Computed values

the reaction Al(C2H5)2* + TaBr5* → Al(C2H5)2Br* + TaBr4* on Al-terminated Al3Ta(110)
functional: rev-vdW-DF2
remark: this method puts whole depositions too far uphill
reaction energy at infinite separation of the adsorbed species: -1.60 eV